Calculated properties

AgHg2AlS4 in I-42m, #121, p-type conduction / HSE06 with spin–orbit coupling / thermoelectric power (TEP) at 300 K with doping of 1e+18 per cubic centimetre 703 μV K⁻¹ / thermoelectric power (TEP) at 300 K with doping of 1e+19 per cubic centimetre 505 μV K⁻¹ / thermoelectric power (TEP) at 300 K with doping of 1e+20 per cubic centimetre 309 μV K⁻¹ / thermoelectric power (TEP) at 300 K with doping of 1e+21 per cubic centimetre 132 μV K⁻¹
ordered BaSe0.2S0.8 in Immm, #71, n-type carriers / r2SCAN with spin–orbit coupling / thermoelectric power (TEP) at 300 K with doping of 1e+18 per cubic centimetre -501 μV K⁻¹ / thermoelectric power (TEP) at 300 K with doping of 1e+19 per cubic centimetre -305 μV K⁻¹ / thermoelectric power (TEP) at 300 K with doping of 1e+20 per cubic centimetre -128 μV K⁻¹ / thermoelectric power (TEP) at 300 K with doping of 1e+21 per cubic centimetre -34 μV K⁻¹
Ag2B2Se3S in C2, #5, n-type carriers / r2SCAN with spin–orbit coupling / thermoelectric power (TEP) at 300 K with doping of 1e+18 per cubic centimetre -346 μV K⁻¹ / thermoelectric power (TEP) at 300 K with doping of 1e+19 per cubic centimetre -164 μV K⁻¹ / thermoelectric power (TEP) at 300 K with doping of 1e+20 per cubic centimetre -50 μV K⁻¹
chalcostibite copper antimony disulfide, p-type conduction / r2SCAN with spin–orbit coupling (remark: The undoped crystal's own electrons and holes change the coefficient by 10 μV/K or more up to 10¹⁹ per cm³ at 900 K, and the second set's often at heavier doping and lower temperature too. Those values, of which some even have their sign reversed, hang on the gap, and on giving electrons and holes the same relaxation time. r2SCAN usually makes a gap too narrow. HSE06 gives these bands a gap of 1.60 eV) / thermoelectric power (TEP) at 300 K with doping of 1e+18 per cubic centimetre 644 μV K⁻¹ / thermoelectric power (TEP) at 300 K with doping of 1e+19 per cubic centimetre 447 μV K⁻¹ / thermoelectric power (TEP) at 300 K with doping of 1e+20 per cubic centimetre 254 μV K⁻¹ / thermoelectric power (TEP) at 300 K with doping of 1e+21 per cubic centimetre 104 μV K⁻¹